| Crystal | System | Functional | Remark | Result |
|---|---|---|---|---|
| O-site-doped InGaZnO4 (R3m, F/(F + O) = 1 at.%, N_F = 4.9×10²⁰ cm⁻³) | Ga and Zn in different layers, q = 0 dopant with periodic images, nearest neighbors 1 Ga and 3 Zn, r2SCAN lattice of the undoped host, site point group 3m, no SOC | TASK on r²SCAN geometries | not checked against measurements; another form is close in energy, and other methods may prefer it | band velocity relative to the undoped band's (corrected for the array's band folding, at the Fermi surface) 1; spectral weight kept by the unfolded band (at the Fermi surface) 99 %; share of the band on F (at the Fermi surface) 0.2 %; share of the band on the replaced atom before doping (at the Fermi surface) 0.4 % |
| 2H-WSe2:S (P63/mmc, [S] = 6.7×10²⁰ cm⁻³, 2.08% of Se sites) | layered bulk, neutral dopants in a periodic supercell, undoped r2SCAN+rVV10 lattice parameters, without SOC | r²SCAN on r²SCAN+rVV10 geometries | not checked against measurements | band velocity relative to the undoped band's (corrected for the array's band folding, conduction band, at the level that one electron per dopant would reach) 0.99; spectral weight kept by the unfolded band (conduction band, at the level that one electron per dopant would reach) 99 %; share of the band on S (conduction band, at the level that one electron per dopant would reach) 0.3 %; share of the band on the replaced atom before doping (conduction band, at the level that one electron per dopant would reach) 0.5 % |
| Te-substituted AlAs (F-43m, 1.56% Te occupancy on the As site, 3.4×10²⁰ cm⁻³) | periodic dopants in the neutral charge state, lattice vectors of the r2SCAN-relaxed undoped host, spin-orbit effects omitted | TASK on r²SCAN geometries | not checked against measurements | band velocity relative to the undoped band's (corrected for the array's band folding, at the Fermi surface) 1.01; spectral weight kept by the unfolded band (at the Fermi surface) 96 %; share of the band on Te (at the Fermi surface) 2.0 %; share of the band on the replaced atom before doping (at the Fermi surface) 0.7 % |
| 4H-SiC (P63mc) with Al on 0.781% of the C sites (3.8×10²⁰ cm⁻³) | periodic array of neutral dopants, site beside 4 Si (quasi-cubic), at the undoped r2SCAN lattice, site symmetry 3m, no spin-orbit coupling | TASK on r²SCAN geometries | not checked against measurements; another form is close in energy, and other methods may prefer it | band velocity relative to the undoped band's (corrected for the array's band folding, valence band, at the level that one hole per dopant would reach) 0.98; spectral weight kept by the unfolded band (valence band, at the level that one hole per dopant would reach) 85 %; share of the band on Al (valence band, at the level that one hole per dopant would reach) 0.1 %; share of the band on the replaced atom before doping (valence band, at the level that one hole per dopant would reach) 0.6 % |
| AlN (space group P63mc) doped with 1.3×10²¹ cm⁻³ Tl (2.78% of the Al sublattice) | periodic dopants in the neutral charge state, lattice vectors of the r2SCAN-relaxed undoped host, spin-orbit effects omitted | DFT (r2SCAN) | not checked against measurements | band velocity relative to the undoped band's (corrected for the array's band folding, conduction band, at the level that one electron per dopant would reach) 0.94; spectral weight kept by the unfolded band (conduction band, at the level that one electron per dopant would reach) 84 %; share of the band on Tl (conduction band, at the level that one electron per dopant would reach) 4.7 %; share of the band on the replaced atom before doping (conduction band, at the level that one electron per dopant would reach) 1.8 % |
| cubic BN (F-43m) with Se on 6.25% of the N sites (5.3×10²¹ cm⁻³) | periodic array of neutral dopants, at the undoped r2SCAN lattice, no spin-orbit coupling | TASK on r²SCAN geometries | not checked against measurements | band velocity relative to the undoped band's (corrected for the array's band folding, at the Fermi surface) 1; spectral weight kept by the unfolded band (at the Fermi surface) 84 %; share of the band on Se (at the Fermi surface) 11 %; share of the band on the replaced atom before doping (at the Fermi surface) 2.1 % |
| ZnSe (F-43m) with Br on 1.56% of the Se sites (3.4×10²⁰ cm⁻³) | periodic array of neutral dopants, at the undoped r2SCAN lattice, no spin-orbit coupling | DFT (r2SCAN) | not checked against measurements | band velocity relative to the undoped band's (corrected for the array's band folding, at the Fermi surface) 0.99; spectral weight kept by the unfolded band (at the Fermi surface) 98 %; share of the band on Br (at the Fermi surface) 1.1 %; share of the band on the replaced atom before doping (at the Fermi surface) 0.9 % |
| InGaZnO4 (R3m) with Se on 1.56% of the O sites (7.7×10²⁰ cm⁻³) | crystal with Ga and Zn in separate layers, periodic array of neutral dopants, site beside 1 Ga and 3 Zn, at the undoped r2SCAN lattice, site symmetry 3m, no spin-orbit coupling | LAK on r²SCAN geometries | not checked against measurements; another form is close in energy, and other methods may prefer it | band velocity relative to the undoped band's (corrected for the array's band folding, conduction band, at the level that one electron per dopant would reach) 1.02; spectral weight kept by the unfolded band (conduction band, at the level that one electron per dopant would reach) 97 %; share of the band on Se (conduction band, at the level that one electron per dopant would reach) 1.2 %; share of the band on the replaced atom before doping (conduction band, at the level that one electron per dopant would reach) 0.7 % |
| P6₃mc phase of ZnO with 1.39% of its zinc atoms replaced by boron (5.9×10²⁰ cm⁻³) | periodic dopants in the neutral charge state, lattice vectors of the r2SCAN-relaxed undoped host, spin-orbit effects omitted | LAK on r²SCAN geometries | not checked against measurements | band velocity relative to the undoped band's (corrected for the array's band folding, at the Fermi surface) 0.99; spectral weight kept by the unfolded band (at the Fermi surface) 97 %; share of the band on B (at the Fermi surface) 0.3 %; share of the band on the replaced atom before doping (at the Fermi surface) 0.7 % |
| InAlP2 in space group P-4m2 doped to 6.8×10²⁰ cm⁻³ with Se on the P sublattice (3.12% of sites) | ordered alloy, periodic dopants in charge state q = 0, undoped lattice parameters from r2SCAN, w/o SOC | TASK on r²SCAN geometries | not checked against measurements | band velocity relative to the undoped band's (corrected for the array's band folding, at the Fermi surface) 1.03; spectral weight kept by the unfolded band (at the Fermi surface) 91 %; share of the band on Se (at the Fermi surface) 2.6 %; share of the band on the replaced atom before doping (at the Fermi surface) 1.3 % |
| Sn-substituted AlP (F-43m, 1.56% Sn occupancy on the Al site, 3.8×10²⁰ cm⁻³) | periodic dopants in the neutral charge state, lattice vectors of the r2SCAN-relaxed undoped host, spin-orbit effects omitted | LAK on r²SCAN geometries | not checked against measurements | band velocity relative to the undoped band's (corrected for the array's band folding, at the Fermi surface) 0.97; spectral weight kept by the unfolded band (at the Fermi surface) 95 %; share of the band on Sn (at the Fermi surface) 5.9 %; share of the band on the replaced atom before doping (at the Fermi surface) 0.9 % |
| InN (P63mc) with Ge on 6.25% of the In sites (2.0×10²¹ cm⁻³) | periodic array of neutral dopants, at the undoped r2SCAN lattice, no spin-orbit coupling | LAK on r²SCAN geometries | not checked against measurements | band velocity relative to the undoped band's (corrected for the array's band folding, at the Fermi surface) 0.99; spectral weight kept by the unfolded band (at the Fermi surface) 91 %; share of the band on Ge (at the Fermi surface) 3.7 %; share of the band on the replaced atom before doping (at the Fermi surface) 2.6 % |